Computed values

Within DFT (r2SCAN), Sr2BiMgO6 in P21/c is found to have a plasma frequency of 1.10 eV, a rms Fermi velocity of 1.01 ×10⁵ m/s, a resistivity times mean free path of 46.4 ×10⁻¹⁶ Ω m², a lowest plasma frequency of 0.81 eV, a highest plasma frequency of 1.37 eV and a resistivity times mean free path along best axis of 32.8 ×10⁻¹⁶ Ω m².
Ca2AcPaP4 in P2/m was studied in r2SCAN+rVV10, where its mean electron effective mass equals 0.45 m_e.
Within DFT (r2SCAN), trigonal YHfIrO6 in P-31c is found to have a nearest neighbours (Ir–O) of 1.97 Å, a nearest neighbours (Hf–O) of 2.08 Å and a nearest neighbours (Y–O) of 2.29 Å.
orthorhombic NbVNiPt in Pmmm was studied in DFT (r2SCAN), where its absorption of a small sphere in water (400 to 700 nm) equals 12 μm²/μm³ and its absorption of a small sphere in water (700 to 1350 nm) equals 3.5 μm²/μm³.
monoclinic Ba2Cu2ThS5 in C2/m was studied in r2SCAN shifted to the HSE06 gap, where its calculated onset above band gap equals 0.22 eV, its onset of direct absorption at 10 per μm equals 3.38 eV, its direct absorption at 589 nm equals 1.3 per μm and its efficiency of an ideal solar cell 0.5 μm thick by direct absorption equals 19.4 %.
Within DFT (r2SCAN), hexagonal HfBeB in P-6m2 is found to have a plasma frequency of 6.01 eV, a rms Fermi velocity of 7.15 ×10⁵ m/s, a resistivity times mean free path of 9.78 ×10⁻¹⁶ Ω m², a lowest plasma frequency of 5.77 eV, a highest plasma frequency of 6.13 eV and a resistivity times mean free path along best axis of 9.53 ×10⁻¹⁶ Ω m².
Within DFT (r2SCAN), hexagonal Hf4AlAsN2 in P-6m2 is found to have a states at the Fermi level per eV per atom of its element (Hf 5d) of 0.45, a states at the Fermi level per eV per atom of its element (Al 3p) of 0.23, a states at the Fermi level per eV per atom of its element (As 4s) of 0.013, a states at the Fermi level per eV per atom of its element (As 4p) of 0.071 and a states at the Fermi level per eV per atom of its element (N 2p) of 0.059.
Within r2SCAN+rVV10, monoclinic Bi3SbS6 in P21/m is found to have a shear modulus of 11.6 GPa, a Young's modulus of 31.3 GPa, a Poisson ratio of 0.35, a density of 6.02 g/cm³, a hydrostatic bulk modulus of 32.3 GPa and a universal anisotropy index of 9.3.
Within hybrid DFT (HSE06), monoclinic Sn3SeS3 in P21/m is found to have a calculated band gap of 0.18 eV.
LaInBi3 in P21/m was studied in r2SCAN+rVV10, where its interband ε2 (3 eV) equals 17 and its interband ε2 (5 eV) equals 5.2.
orthorhombic Mg2Au3 in Fdd2 was studied in DFT (r2SCAN), where its resistivity times mean free path along worst axis equals 15.8 ×10⁻¹⁶ Ω m².
Within DFT (r2SCAN), Sr2SnGe in Amm2 is found to have a nearest neighbours (Sn–Ge) of 2.80 Å and a nearest neighbours (Sr–Ge) of 3.33 Å.
monoclinic MnTeSe4 in P2/m was studied in r2SCAN+rVV10, where its volume equals 24.0 Å³/atom.
triclinic C15H11NO4 in P-1 was studied in r2SCAN+rVV10, where its mean Bader charge (C) equals 0.29 e, its mean Bader charge (H) equals 0.19 e, its mean Bader charge (O) equals -1.25 e and its mean Bader charge (N) equals -1.38 e.
monoclinic Pd2O2F3 in C2/c was studied in DFT (r2SCAN), where its elastic constant (C44) equals 85.3 GPa, its elastic constant (C55) equals 31.1 GPa, its elastic constant (C66) equals 44.6 GPa, its elastic constant (C15) equals 10.8 GPa, its elastic constant (C25) equals -1.8 GPa and its elastic constant (C35) equals -9.7 GPa.
Within DFT (r2SCAN), triclinic MgNb4O10 in P1 is found to have an electron density of states mass of 2.4 m_e, an effective density of conduction states at 300 K of 9.5e+19 per cm³, a distance to the next conduction band of 0.25 eV, a hole mass of 2.4 m_e, a hole density of states mass of 4.9 m_e and an effective density of valence states at 300 K of 2.7e+20 per cm³.